Calculated properties

LAK on r²SCAN geometries run on amorphous InGaZnO4, O atom (bonded to 1 In, 1 Ga and 1 Zn; to 1 In, 1 Ga and 2 Zn without the defect; 2.64 Å from the defect) at an O vacancy (charge 0; the missing O was bonded to 1 In, 1 Ga and 1 Zn; nearest metals Zn at 1.6 Å, Ga at 1.9 Å, In at 1.9 Å, Ga at 2.6 Å and Ga at 3.0 Å) (remark: such values missed their lab check; a learned potential made the glass; the sign means little, as η is near 1) finished: ¹⁷O QCC (C_Q) = -3.07 MHz